First-principles data

- ordered Hf0.5Zr0.5O2 in Pc, pair made of an aluminum atom occupying a zirconium lattice site and a nitrogen atom occupying an oxygen lattice site (AlZr–NO), polar orthorhombic phase, Hf and Zr in alternate (001) planes, charge +3, spin 1/2, on the O site with 1 Hf and 2 Zr at a mean 2.11 Å, about C1 symmetry, nucleus: Al with 4 O at 1.79 to 1.90 Å, 1 N at 1.94 Å, 1 Hf at 2.92 Å and 1 Zr at 2.92 Å, part of the defect, 1.94 Å from the atom with the most spin: HSE06 (remark: the isotropic part lacks core polarization) a_iso(²⁷Al) 31.5 MHz, ²⁷Al anisotropic hyperfine constant b (A∥ = a + 2b) 5.23 MHz
- beta-gallia in C2/m, pair made of an aluminum atom occupying a gallium lattice site and an iron atom occupying a gallium lattice site (AlGa–FeGa), charge 0, spin 5/2, on the Ga site with 6 O at a mean 2.00 Å and the Ga site with 6 O at a mean 2.00 Å, about C1 symmetry, nucleus: O with 3 Ga at 1.86 to 2.08 Å and 1 Fe at 2.05 Å, 2.05 Å from the atom with the most spin: DD-PBE0 on HSE06 geometries isotropic ¹⁷O HFCC -9.98 MHz, ¹⁷O dipolar hyperfine coupling T (A∥ = a_iso + 2T) -2.88 MHz, ¹⁷O NQCC -2.69 MHz, atomic spin population (Voronoi partitioning) 0.086 electrons
- zincblende zinc(II) selenide in F-43m, phosphorus atom occupying a selenium lattice site (PSe), net spin moment: 1 μB for charge 0, 0 μB for charge -1: HSE06 ΔQ in the one-dimensional configuration coordinate diagram (0/-1) 2.51 amu^½ Å, largest single-atom relaxation between charge states 0 and -1 0.15 angstrom
- the product complex of the gas-phase abstraction Ta(CH3O)5 + O → Ta(CH3O)4(HCHO) + OH, triplet: PBE0-D3(BJ)//ωB97X-D3(BJ) (remark: not checked against measurements) relative enthalpy ΔH at 298 K (isolated reactants taken as zero) -154.8 kJ mol⁻¹
- α-gallium(III) nitride, platinum interstitial (Pt_i), charge +3, spin 1/2, about C1 symmetry, nucleus: Ga with 4 N at 1.89 to 1.99 Å and 1 Ga at 2.73 Å, 3.94 Å from the atom with the most spin: PBEsol on HSE06 geometries (remark: this charge is never the stable one; the sign means little, as η is near 1) C_Q(⁶⁹Ga) -29.9 MHz
- Si(001)-2x1 with a chemisorbed H layer, band of the bend of SnH bonded to three Si (2 modes per cell) at the reacting site before the step H* + H* → H2(g) (at neighbouring atoms of two dimers in one row (Si-H and Sn-H)), A_cell = 2.4 nm²: rev-vdW-DF2 (remark: not checked against measurements) IR intensity per cell from the dynamic dipole normal to the surface 0.6 km/mol
- adsorbed atomic H on Si-terminated, (112)-oriented tetragonal WSi2 predosed with N to a coverage of 7.2 × 10¹⁴ atoms/cm², lateral cell area: 1.24 nm²: optB88-vdW//rev-vdW-DF2 (remark: the same calculation in rev-vdW-DF2 missed its lab check on clean surfaces; the surface itself rearranges) ΔE_f (vs. H2(g)) -0.60 eV, change in adsorption energy relative to the clean surface (positive = weaker binding) -0.02 eV
- Mn solute atom at a CSL interface of Mo(110) and Ti(0001), one solute per 1.05 nm² of interface, lattice-matched at 15:14 surface cells with a 0.4° twist, mismatch strain of 1.4% and -0.6% taken up by Ti: RPBE (remark: the same calculation in r2SCAN missed its lab check; an idealized interface, with no sites tried inside the Ti; the partner has distorted; the host has moments that may be an artifact) Rice-Wang embrittlement energy per solute atom, signed negative for embrittlers and positive for cohesion enhancers, solute ending up on the Ti fracture surface 1.38 eV